DFT results

Compound  Space group  System  Functional  Remark  Result
PtNiGe (platinum nickel germanide)  P63/mmc  -  SevenNet-l3i5 (machine-learned potential)  -  lowest optical-branch frequency at the BZ center (negative for an imaginary mode) -84.99 cm⁻¹
Ta-Zn-Sn compound Ta2ZnSn  Pmmm  -0.8% biaxial strain in the (001) plane  DFT-PBE  -  lowest optical-branch frequency at the BZ center (negative for an imaginary mode) -37.60 cm⁻¹
GaB3P4  P-43m  -  PET-OMat-S (machine-learned potential)  -  lowest optical-branch frequency at the BZ center (negative for an imaginary mode) 179.7 cm⁻¹
SrMgS2 (strontium magnesium sulfide)  R-3m  -  DFT-PBE  doubtful  lowest optical-branch frequency at the BZ center (negative for an imaginary mode) 151.7 cm⁻¹
zinc blende InP  F-43m  +2.4% biaxial strain in the (001) plane  DFT-PBEsol  -  lowest optical-branch frequency at the BZ center (negative for an imaginary mode) 284.2 cm⁻¹
WMoO6  P4cc  -1% biaxial strain in the (100) plane  CHGNet 0.3.0 (machine-learned potential)  -  lowest optical-branch frequency at the BZ center (negative for an imaginary mode) -99.51 cm⁻¹
ZrGeTe  P4/nmm  +2.4% uniaxial strain along [001], other dimensions held  r²SCAN+rVV10  -  lowest optical-branch frequency at the BZ center (negative for an imaginary mode) 85.89 cm⁻¹
Ge3Si  P-4m2  -2% biaxial strain in the (100) plane  DFT (r2SCAN)  -  lowest optical-branch frequency at the BZ center (negative for an imaginary mode) 90.54 cm⁻¹
D019 YAl3  -  -1.2% biaxial strain in the (0001) plane  PET-OMAD-S (machine-learned potential)  -  lowest optical-branch frequency at the BZ center (negative for an imaginary mode) 123.3 cm⁻¹
WTiCGe  R3m  -  PET-MAD-S 1.6 (machine-learned potential)  -  lowest optical-branch frequency at the BZ center (negative for an imaginary mode) 96.08 cm⁻¹
Sc-Ir-Co compound Sc4Ir7Co  C2/m  -  DFT-PBEsol  -  lowest optical-branch frequency at the BZ center (negative for an imaginary mode) -45.39 cm⁻¹
PdTe2 (palladium telluride)  P-3m1  at 2 GPa  DFT-PBEsol  -  lowest optical-branch frequency at the BZ center (negative for an imaginary mode) 83.01 cm⁻¹
Nb2WMo  Pmm2  -  MACE-MPA-0 (machine-learned potential)  -  lowest optical-branch frequency at the BZ center (negative for an imaginary mode) 83.53 cm⁻¹
InAlS3 (indium aluminum sulfide)  R-3  -  SevenNet-0 (machine-learned potential)  -  lowest optical-branch frequency at the BZ center (negative for an imaginary mode) 44.29 cm⁻¹
SiGe  P3m1  +1.5% uniaxial strain along [0001]  Tersoff (force field)  -  lowest optical-branch frequency at the BZ center (negative for an imaginary mode) 56.62 cm⁻¹
Al6P5As  Cm  -  GFN1-xTB (tight binding)  -  lowest optical-branch frequency at the BZ center (negative for an imaginary mode) 26.02 cm⁻¹
MnCo2Ge  Fm-3m  -  DFT-PBE  -  lowest optical-branch frequency at the BZ center (negative for an imaginary mode) 211.2 cm⁻¹
SnSiC2  P-4m2  on the lattice of GeSiC2  MACE-MPA-0 (machine-learned potential)  -  lowest optical-branch frequency at the BZ center (negative for an imaginary mode) 200.3 cm⁻¹
TiMoN2F4  Amm2  -  PET-MAD-S 1.6+D3(BJ) (machine-learned potential)  -  lowest optical-branch frequency at the BZ center (negative for an imaginary mode) 89.50 cm⁻¹
NbC (niobium carbide)  P63/mmc  -  CHGNet 0.3.0 (machine-learned potential)  -  lowest optical-branch frequency at the BZ center (negative for an imaginary mode) 120.6 cm⁻¹
NaLiNb2S6 (sodium lithium niobium sulfide)  R3  -  DFT-PBE  -  lowest optical-branch frequency at the BZ center (negative for an imaginary mode) 63.45 cm⁻¹
In3Ga2SbN6  P3m1  -  GFN1-xTB (tight binding)  -  lowest optical-branch frequency at the BZ center (negative for an imaginary mode) -66.15 cm⁻¹
CaPd2P2 (calcium palladium phosphide)  I4/mmm  +1% biaxial strain in the (001) plane  PET-OMat-S (machine-learned potential)  -  lowest optical-branch frequency at the BZ center (negative for an imaginary mode) 68.12 cm⁻¹
ScCu2GaO4 (scandium copper gallium oxide)  P-3m1  -0.8% uniaxial strain along [0001]  DFT-PBEsol  -  lowest optical-branch frequency at the BZ center (negative for an imaginary mode) 39.10 cm⁻¹; orientationally averaged electronic relative permittivity ε_r,∞ 6.044; n_avg (long-wavelength limit, mean over directions) 2.458